Within PBEsol on HSE06 geometries, a silver-on-silicon substitution (AgSi) in zinc-blende SiC (3C polytype, charge -1, spin 1, about C3v symmetry, nucleus: C with 4 Si at 1.87 to 1.89 Å, 2.91 Å from the atom with the most spin, mean of 3 alike) is found to have an isotropic ¹³C hyperfine coupling constant of 2.63 MHz, an axial component b of the carbon-13 hyperfine tensor (A∥ = a + 2b) of 1.43 MHz and a local spin population from Voronoi analysis of 0.025 electrons. A substitutional indium atom (InC) in C [Fd-3m] (charge 0, spin 1/2, about C3v symmetry, nucleus: C with 4 C at 1.52 to 1.55 Å, 5.41 Å from the atom with the most spin, mean of 3 alike) was studied in PBEsol on HSE06 geometries, where its isotropic ¹³C hyperfine coupling constant equals 4.95 MHz, its axial component b of the carbon-13 hyperfine tensor (A∥ = a + 2b) equals 1.40 MHz and its local spin population from Voronoi analysis equals 0.010 electrons.